DFT results

According to HSE06, an O vacancy with added 2 H near the interface of amorphous HfO2 on amorphous SiO2 (0.3 Å into the amorphous HfO2 from interface 1) (remark: one site in one model; this method missed its lab check) has a Fermi contact coupling of 177Hf at the atom carrying the most spin, charge state +1 of 36.4 MHz.

According to HSE06, O vacancy in the vicinity of the a-Al$_2$O$_3$/a-HfO$_2$ interface (interface 2, depth 0.5 Å into a-HfO$_2$, CN(Al) = 1, CN(Hf) = 3) (remark: one site in one model; this method missed its lab check) has a Fermi contact coupling of 177Hf at the atom carrying the most spin, charge state +1 of 210.0 MHz.